DFT results

A (110) slab of cobalt aluminide (about 8 Å thick, with Ge for the outermost Al) was studied in DFT (PBEsol), where its work function φ equals 4.94 eV.